First-principles data

Compound, Space group, Method, Result
La9Rh2Te8, R-3m, DFT (r2SCAN), magnetic moment 0.00 Bohr magnetons per atom
monoclinic B3HO5, "P2_1/c, monoclinic", DFT (r2SCAN), magnetic moment 0.00 Bohr magnetons per atom
tetragonal Bi2NiTi4, "I4/mcm, tetragonal", r2SCAN+rVV10, magnetic moment 0.00 Bohr magnetons per atom
trigonal CaCdN2Sr, "P3m1, trigonal", DFT (r2SCAN), volume 17.3 Å3/atom